Calculated properties

NiAgIn (P3m1), (11-20) surface, 8.9 Å film by LDA (remark: doubtful: it includes the strain energy of another functional's geometry) -> specific surface energy 1.33 J/m^2